First-principles data

r2SCAN gives a hydrogen interstitial in calcium cyanamide (CaCN2) (R-3m) a H–host binding energy for a single guest atom of -1.97 eV, a partial atomic volume of a single added H atom of 0.2 Å3 and a change in total magnetic moment of the cell on adding one H atom of 1 Bohr magnetons.
PBE predicts that a hydrogen interstitial in ScMg2 (P-3m1) has a H–host binding energy for a single guest atom of 0.97 eV, a partial atomic volume of a single added H atom of 3.7 Å3 and a change in total magnetic moment of the cell on adding one H atom of -1.11 Bohr magnetons.
r2SCAN predicts that interstitial H in RhB (P63/mmc) has a H–host binding energy for a single guest atom of -1.82 eV, a partial atomic volume of a single added H atom of 3.2 Å3 and a change in total magnetic moment of the cell on adding one H atom of 0.00 Bohr magnetons.
r2SCAN gives a hydrogen interstitial in LuMg3 (I-43m) a H–host binding energy for a single guest atom of 0.99 eV, a partial atomic volume of a single added H atom of 1.3 Å3 and a change in total magnetic moment of the cell on adding one H atom of 0.00 Bohr magnetons.
r2SCAN predicts that interstitial H in UCoGa5 (P4/mmm) has a H–host binding energy for a single guest atom of -0.37 eV, a partial atomic volume of a single added H atom of 2.7 Å3 and a change in total magnetic moment of the cell on adding one H atom of 0.00 Bohr magnetons.
r2SCAN predicts that a hydrogen interstitial in YNpMg2Ni8 (R3m) has a H–host binding energy for a single guest atom of 0.13 eV, a partial atomic volume of a single added H atom of 4.1 Å3 and a change in total magnetic moment of the cell on adding one H atom of 0.59 Bohr magnetons.
r2SCAN gives a hydrogen interstitial in Hf3IrGa5 (P-62m) a H–host binding energy for a single guest atom of -0.73 eV, a partial atomic volume of a single added H atom of 3.4 Å3 and a change in total magnetic moment of the cell on adding one H atom of 0.00 Bohr magnetons.
r2SCAN gives interstitial H in ThOs2SiC (Cmcm) a H–host binding energy for a single guest atom of -0.62 eV, a partial atomic volume of a single added H atom of 2.6 Å3 and a change in total magnetic moment of the cell on adding one H atom of 0.00 Bohr magnetons.
r2SCAN gives a hydrogen interstitial in LuMgCu4 (F-43m) a H–host binding energy for a single guest atom of -0.14 eV, a partial atomic volume of a single added H atom of 3.0 Å3 and a change in total magnetic moment of the cell on adding one H atom of 0.00 Bohr magnetons.
r2SCAN gives a hydrogen interstitial in CuAl2-type diiron boride a H–host binding energy for a single guest atom of -0.52 eV, a partial atomic volume of a single added H atom of 2.2 Å3, a change in total magnetic moment of the cell on adding one H atom of -0.53 Bohr magnetons and a loss of net moment upon insertion of a single hydrogen atom of 0.53 Bohr magnetons.
r2SCAN predicts that a hydrogen interstitial in NbPSe (Immm) has a H–host binding energy for a single guest atom of -0.95 eV, a partial atomic volume of a single added H atom of 11.5 Å3 and a change in total magnetic moment of the cell on adding one H atom of 0.00 Bohr magnetons.
r2SCAN predicts that interstitial H in TbNi2B2C (I4/mmm) (remark: 4f moments left out) has a H–host binding energy for a single guest atom of -0.64 eV, a partial atomic volume of a single added H atom of 3.7 Å3 and a change in total magnetic moment of the cell on adding one H atom of 0.00 Bohr magnetons.
PBEsol predicts that a hydrogen interstitial in SrAl6 (P4_2/mnm) has a H–host binding energy for a single guest atom of -0.03 eV, a partial atomic volume of a single added H atom of 1.9 Å3 and a change in total magnetic moment of the cell on adding one H atom of 0.00 Bohr magnetons.
r2SCAN gives interstitial H in ThIr2B2C (I4/mmm) a H–host binding energy for a single guest atom of -0.88 eV, a partial atomic volume of a single added H atom of 2.5 Å3 and a change in total magnetic moment of the cell on adding one H atom of 0.00 Bohr magnetons.
r2SCAN gives interstitial H in LaPdCu4 (Cmmm) a H–host binding energy for a single guest atom of 0.06 eV, a partial atomic volume of a single added H atom of 1.7 Å3 and a change in total magnetic moment of the cell on adding one H atom of 0.00 Bohr magnetons.
r2SCAN gives a hydrogen interstitial in Tb2YNi2 (C2/m) (remark: 4f moments left out) a H–host binding energy for a single guest atom of 0.97 eV, a partial atomic volume of a single added H atom of 3.5 Å3 and a change in total magnetic moment of the cell on adding one H atom of -1.4 Bohr magnetons.
PBEsol predicts that a hydrogen interstitial in ThOs2Si2 (I4/mmm) has a H–host binding energy for a single guest atom of 0.05 eV, a partial atomic volume of a single added H atom of 2.4 Å3 and a change in total magnetic moment of the cell on adding one H atom of 0.00 Bohr magnetons.
r2SCAN gives a hydrogen interstitial in CaMg2Al20 (P4/nmm) a H–host binding energy for a single guest atom of 0.39 eV, a partial atomic volume of a single added H atom of 1.2 Å3 and a change in total magnetic moment of the cell on adding one H atom of 0.00 Bohr magnetons.
r2SCAN gives a hydrogen interstitial in ordered Ba0.75Sr0.25Al2 (P4/mmm) a H–host binding energy for a single guest atom of 0.73 eV, a partial atomic volume of a single added H atom of -3.2 Å3 and a change in total magnetic moment of the cell on adding one H atom of 0.00 Bohr magnetons.
r2SCAN gives a hydrogen interstitial in AcAlO3 (Pm-3m) a H–host binding energy for a single guest atom of -3.86 eV, a partial atomic volume of a single added H atom of 4.9 Å3 and a change in total magnetic moment of the cell on adding one H atom of 0.99 Bohr magnetons.
r2SCAN gives a hydrogen interstitial in rock-salt niobium carbide (Fm-3m) a H–host binding energy for a single guest atom of -1.65 eV, a partial atomic volume of a single added H atom of 3.7 Å3 and a change in total magnetic moment of the cell on adding one H atom of 0.00 Bohr magnetons.
BEEF-vdW predicts that a hydrogen interstitial in Sr3Ca3IrPt2 (P-62m) has a H–host binding energy for a single guest atom of 0.50 eV, a partial atomic volume of a single added H atom of 1.3 Å3 and a change in total magnetic moment of the cell on adding one H atom of 0.00 Bohr magnetons.
r2SCAN gives a hydrogen interstitial in Pd5As (C2/m) a H–host binding energy for a single guest atom of 0.00 eV, a partial atomic volume of a single added H atom of 4.0 Å3 and a change in total magnetic moment of the cell on adding one H atom of 0.00 Bohr magnetons.
r2SCAN gives a hydrogen interstitial in UNi2Si2 (I4/mmm) a H–host binding energy for a single guest atom of -0.36 eV, a partial atomic volume of a single added H atom of 2.4 Å3 and a change in total magnetic moment of the cell on adding one H atom of 0.15 Bohr magnetons.
r2SCAN gives a hydrogen interstitial in ScNi2 (Fd-3m) a H–host binding energy for a single guest atom of -0.04 eV, a partial atomic volume of a single added H atom of 3.4 Å3 and a change in total magnetic moment of the cell on adding one H atom of 0.00 Bohr magnetons.
r2SCAN gives a hydrogen interstitial in LuNiSi3 (I4mm) a H–host binding energy for a single guest atom of -1.02 eV, a partial atomic volume of a single added H atom of 5.1 Å3 and a change in total magnetic moment of the cell on adding one H atom of 0.00 Bohr magnetons.
r2SCAN gives a hydrogen interstitial in SmPdAl (Pnma) (remark: 4f moments left out) a H–host binding energy for a single guest atom of 0.21 eV, a partial atomic volume of a single added H atom of 3.2 Å3 and a change in total magnetic moment of the cell on adding one H atom of 0.00 Bohr magnetons.
r2SCAN predicts that a hydrogen interstitial in Nd3CuAl5 (P-62m) (remark: 4f moments left out) has a H–host binding energy for a single guest atom of 0.72 eV, a partial atomic volume of a single added H atom of 0.6 Å3 and a change in total magnetic moment of the cell on adding one H atom of 0.00 Bohr magnetons.
r2SCAN gives a hydrogen interstitial in half-Heusler NbRuSb a H–host binding energy for a single guest atom of -1.23 eV, a partial atomic volume of a single added H atom of 3.0 Å3 and a change in total magnetic moment of the cell on adding one H atom of 0.00 Bohr magnetons.
r2SCAN gives a hydrogen interstitial in Ca5Pt3 (I4/mcm) a H–host binding energy for a single guest atom of 0.60 eV, a partial atomic volume of a single added H atom of -3.3 Å3 and a change in total magnetic moment of the cell on adding one H atom of 0.00 Bohr magnetons.
r2SCAN gives a hydrogen interstitial in Co2AlSi2 (P-3m1) a H–host binding energy for a single guest atom of -0.66 eV, a partial atomic volume of a single added H atom of 2.3 Å3 and a change in total magnetic moment of the cell on adding one H atom of 0.00 Bohr magnetons.
r2SCAN predicts that a hydrogen interstitial in barium cyanamide (BaCN2) (I4/mcm) has a H–host binding energy for a single guest atom of -1.99 eV, a partial atomic volume of a single added H atom of 4.8 Å3 and a change in total magnetic moment of the cell on adding one H atom of 1 Bohr magnetons.